Q: What does r²SCAN give for IrPt3Si4 [Pm] (-2.4% biaxial strain in the (010) plane)?
A: The density of states within about 0.2 eV of the Fermi level is 0.199 states/eV per atom, the energy relative to the unstrained cell is 15.69 meV/atom and the mean in-plane stress, positive in tension is -7.492 GPa.